First-principles data

tetragonal PdIrHf4 (P4/mcc, no. 124), Pt_Pd defect, sublattice concentration 1/4 / DFT-r2SCAN / substitutional energy: -1.09 eV
monoclinic Ag4SiSe4 (Cm, no. 8) / DFT-HSE06 / theoretical maximum gap around the Fermi energy: 0.987 eV / theoretical energy gap between occupied and unoccupied states: 0.987 eV